formula; system; functional; remark; min d(Ru–Ru) (adsorbate–substrate) [angstrom]; shortest bond length between an C atom of the adsorbate and an Ru atom of the surface [angstrom]; shortest bond length between an O atom of the adsorbate and an Ru atom of the surface [angstrom]; maximum adsorption-induced C–O bond length change [angstrom]; maximum adsorption-induced Ru–C bond length change [angstrom]; largest C-C bond length change upon adsorption [angstrom]
tricarbonyl(2,3-dimethylbutadiene)ruthenium adsorbed on bare Ru(0001); coverage 0.99 per nm², intact; r2SCAN+rVV10; at best metastable, as a reacted form is lower in r2SCAN+rVV10; 2.76; 2.13; 2.12; 0.103; 0.089; -0.013